Calculated properties

formula, symmetry, case, method, remark, result
amorphous InGaZnO4, -, "Ga atom (bonded to 4 O; 3.91 Å from the defect) at an O vacancy with one H 3.4 Å away (charge -1; as H on metal; the missing O was bonded to 3 In and 1 Ga; the metals nearest to the vacant site are Ga at 1.5 Å, Zn at 1.9 Å, Ga at 2.2 Å, Zn at 3.2 Å and Ga at 3.3 Å)", DFT (r2SCAN), "such values missed their lab check; a learned potential made the glass; metals trap two of the electrons, and in HSE06 such forms are almost never as stable as charge +1", quadrupole coupling C_Q of ⁷¹Ga 21.3 MHz; field-gradient asymmetry η 0.76
wet chemical oxidation of the Ga-P bond in GaP (cluster model Ga(OH)2(H2O)-PH2) by aqueous H2O2, -, "stepwise oxidation, etchant concentration 1 mol/L, no extra explicit H2O", DLPNO-CCSD(T)/CBS//B3LYP-D4 plus ωB97M-V/SMD solvation, this method missed its lab check; includes the metal's uptake of water; the metal may hold too few waters, "Gibbs energy of the reactant complex relative to the separated reactants (25 °C) 10.1 kJ/mol; Gibbs energy of the first transition state relative to the separated reactants (Ga-O forms, Ga-O breaks and H transfer, 25 °C) 73.3 kJ/mol; Gibbs energy of the first intermediate relative to the separated reactants (with the bond whole and a new group other than water on the metal, 25 °C) 12.1 kJ/mol; Gibbs energy of the second transition state relative to the separated reactants (3 H transfers, 25 °C) 95.1 kJ/mol; Gibbs energy of the second intermediate relative to the separated reactants (with the bond whole and a new group other than water on the metal, 25 °C) 25.1 kJ/mol; Gibbs energy of the third transition state relative to the separated reactants (P-O forms, Ga-P breaks, O-O breaks and H transfer, 25 °C) 83.6 kJ/mol"
amorphous Ga-Zn oxide (Ga:Zn = 5:1), -, "Ga atom (neighbours O at 1.82, 1.82, 1.88 and 1.88 Å; nearest metal Ga at 3.03 Å; 3.62 Å from the defect) at an O vacancy holding two H (charge +1; as two H on metals; the missing O was bonded to 2 Ga and 1 Zn; nearest metals Ga at 1.8 Å, Ga at 2.2 Å, Zn at 2.3 Å, Ga at 2.9 Å and Ga at 3.2 Å)", DFT (r2SCAN), a learned potential made the glass; the structure isn't a minimum in HSE06; this form is never the stable one in HSE06, net s spin on the atom (in its PAW sphere) 0.000 electrons; net p spin on the atom (in its PAW sphere) 0.000 electrons; net d spin on the atom (in its PAW sphere) 0.001 electrons
dinickel silicide, Pnma, "vacancy-mediated migration of Ru, at a Ni lattice site with a paired Ni vacancy, cell axes ordered b < a < c, rich limits bounded by the pure elements or by spontaneously forming vacancies, no competing compounds included", PBEsol on r2SCAN geometries, the same calculation in r2SCAN missed its lab check; diffusion in real samples may be far faster, activation energy of diffusion with equilibrium vacancies (Ni-rich) 2.64 eV; activation energy of diffusion with equilibrium vacancies (Si-rich) 1.70 eV
amorphous phase of In-Ga-Zn-O with 2:3:1 cation stoichiometry, -, "O atom (of a hydroxyl; neighbours Ga at 1.90 Å (which has 5 O), In at 2.09 Å (6 O); H at 0.983 Å; 0.98 Å from the defect) at interstitial H (charge +1; as a hydroxyl; nearest metals Ga at 2.5 Å, Ga at 2.6 Å, Ga at 2.6 Å, Zn at 2.7 Å and In at 2.8 Å), broadening = 1 eV, energy calibrated to expt. ZnO peak", r2SCAN with a full core hole, such values missed their lab check; a learned potential made the glass, onset of the O K-edge absorption (where the cross-section reaches 0.25 Mb) 533.65 eV; centroid of the O K-edge absorption (over 528 to 548 eV) 539.94 eV; peak energy of the O K-edge absorption (1st of 2 peaks) 535.1 eV; peak energy of the O K-edge absorption (2nd of 2 peaks) 538.3 eV
non-crystalline In-Ga oxide of metal composition In:Ga = 1:1, -, "In atom (bonded to 6 O; to 5 O without the defect; 2.61 Å from the defect) at interstitial H (charge -1; as a hydroxyl; nearest metals Ga at 2.6 Å, In at 2.6 Å, In at 2.6 Å, Ga at 3.1 Å and In at 3.2 Å)", DFT (r2SCAN), "such values missed their lab check, which had only other elements; a learned potential made the glass; it may ionize in a larger cell; metals trap two of the electrons, and in HSE06 such forms are almost never as stable as charge +1; includes a lasting rearrangement of the glass", quadrupole coupling C_Q of ¹¹⁵In 188 MHz; field-gradient asymmetry η 0.53
"w-Al0.86B0.14N(0001) capacitor (Cu(111) electrodes, shorted, V = 0)", -, "monodomain ferroelectric 8 cation layers thick, fcc Cu strained to be commensurate with it, less abundant cation ordered into zigzag chains, sharp interfaces", r2SCAN+rVV10, not checked against measurements; the electrode is strained by up to 6.1%, out-of-plane zero-field polarization of the structure in the film's middle (counted from the layered hexagonal structure) 136.4 μC/cm²; electric displacement field in the film's middle 134.9 μC/cm²; out-of-plane strain in the film's middle (relative to the bulk at the same in-plane lattice) 0.0 %
"the aqueous conversion of [WF3(OH)(H2O)2] (octahedral, triplet) to [WF3(OH)(H2O)2] (octahedral, singlet)", -, -, ωB97M-V/SMD//B3LYP-D4 with no outer waters, not checked against measurements, standard Gibbs energy change at 25 °C 54.1 kJ/mol
"hydroxylated monoclinic HfO2(-111), with 2.3 terminal OH and 2.3 bridging OH per nm²", -, "reaction O-H* + O-SiH2(NEt2)* → (O)2SiH2* + HNEt2 (later ligand exchange; following O-H* + SiH2(NEt2)2 → O-SiH2(NEt2)* + HNEt2; the grafted Si is bonded to one O of the surface), 1.31 nm² cell", r2SCAN+rVV10, other bonds change too, "change in the cell's outward dipole (at the transition state, from the surface before the step) 0.06 e Å; highest occupied level of the slab (after the step, with any gaseous product gone, relative to vacuum) -6.86 eV; lowest unoccupied level of the slab (after the step, with any gaseous product gone, relative to vacuum) -2.24 eV; change in the cell's outward dipole (after the step, with any gaseous product gone, from the surface before the step) -0.22 e Å"
S substituting for Cu at the Σ5 (310)[001] symmetric tilt grain boundary in θ-CuAl2, -, solute coverage 1.1 atoms/nm², DFT (r2SCAN), may include another fault beside the boundary, "shortest S-Al distance 2.32 Å; shortest S-Cu distance 2.33 Å; expansion normal to the boundary, relative to the clean one 0.06 Å"
tantalum phosphide, I41md, "suspended (001)-oriented film, 2.85 nm in thickness,, 20-atomic-layer slab, asymmetrically terminated with tantalum on top, at 300 K, conduction along the high-conductance in-plane <100> axis", DFT (r2SCAN), "not checked against measurements; magnetic here, unlike the bulk, perhaps spuriously; functionals differ widely on its moments", ballistic conductance per width 8.55 G₀/nm; ballistic conductance per cross-sectional area 0.233 ×10¹⁵ S/m²; ratio to the bulk's ballistic conductance per area 4.55; ratio to the bulk's conductivity (at the same constant relaxation time) 3.50; share of the ballistic conductance in the majority spin channel 49 %
hydroxyl-covered β-Ga2O3(010) slab with 5.8 terminal and 5.8 bridging OH per nm² of surface, -, "Ga atom (in C4H10Ga; bonded to 2 C, and to 2 O of the surface) of the adsorbed product of the step O-H* + GaEt3 → O-GaEt2* + C2H6, coverage 0.73 × 10¹⁴ cm⁻²", r2SCAN ΔSCF on r2SCAN+rVV10 geometries, not checked against measurements; the product may have lower forms, core-level Ga 2p3/2 binding-energy shift (relative to Ga bonded to 3 C in gaseous GaEt3) -0.75 eV; initial-state part of the Ga 2p3/2 shift (relative to Ga bonded to 3 C in gaseous GaEt3) 0.08 eV; final-state (screening) part of the Ga 2p3/2 shift (relative to Ga bonded to 3 C in gaseous GaEt3) -0.83 eV
non-crystalline In-Zn oxide of metal composition In:Zn = 1:1, -, "In atom (with a share of the trapped electrons; neighbours O at 2.13, 2.17, 2.19 and 2.45 Å; nearest metal Zn at 2.73 Å; 1.84 Å from the defect) at an O vacancy (charge 0; the missing O was bonded to 2 In and 2 Zn; nearest metals Zn at 1.7 Å, In at 1.8 Å, In at 2.1 Å, Zn at 2.3 Å and Zn at 3.0 Å)", DFT (r2SCAN), not checked against measurements; a learned potential made the glass; with the core hole its sign may differ, initial-state In 1s binding-energy shift (relative to its element's mean in the defect-free film) 0.20 eV; initial-state In 1s binding-energy shift (relative to the same atom without the defect) 0.44 eV
(0001)-oriented α-Al2O3 with a hydroxylated surface (15.3 bridging OH sites/nm²), -, "band of the bend of OH bonded to two Al (the higher in wavenumber of 2 such; 2 modes per cell) at the reacting site before the step O-SiMe3* + TiCl4 → O-TiCl3* + SiMe3Cl (earlier: SiMe3(NMe2) binds at O-H and loses NMe2 as HNMe2), A_cell = 1.4 nm²", DFT-PBEsol, such values missed their lab check in r2SCAN+rVV10, harmonic wavenumber (intensity-weighted mean) 950 cm-1
4H-silicon carbide, P63mc, "Ti(Si)–Be(Si) pair, first defect on the hexagonal (h) and second on the cubic (k) Si site, net magnetic moment 2 μB when the charge is 0 and 1 μB when it is -1", DFT (r2SCAN), the spin is unsure; such values missed their lab check, "effective phonon energy (charge 0, along the 0/-1 configuration coordinate) 40 meV; relaxation energy (charge -1, from the geometry of charge 0) 0.35 eV; Huang Rhys factor (charge -1, from the geometry of charge 0) 4.7; effective phonon energy (charge -1, along the 0/-1 configuration coordinate) 65 meV"
gas-phase silylation Mo(CH2CHCH2)Cp(CO)2 + SiH2Cl2 → Mo(SiHCl2)Cp(CO)2 + CH3CHCH2, -, -, ωB97M-V//ωB97X-D3(BJ), "not checked against measurements; part of the path wasn't followed, so the barrier may be higher", "activation enthalpy at 298 K (from separated reactants, singlet path) 92.3 kJ/mol"